Calculated properties

Calculations on a surface Hf atom (bonded to 6 O, and to N of the adsorbate; 0.9 Å below the adsorbate-free surface's top heavy atom; one of 2 alike) beside the adsorbed product of the step SiH(NMe2)3 → SiH(NMe2)2* + NMe2* on clean (-111) face of HfO$_{2}$ in the monoclinic phase (surface coverage 0.76 nm⁻²) with r2SCAN ΔSCF on r2SCAN+rVV10 geometries (remark: its lab check passed, but had no case like this; its calibration, in a metal, may not carry over; the product may have lower forms; less sure for a transition metal in a compound) yield a Hf 4f7/2 core-level binding energy (CLBE, from the surface's pre-adsorption vacuum level, aligned to one measured peak) of 21.79 eV.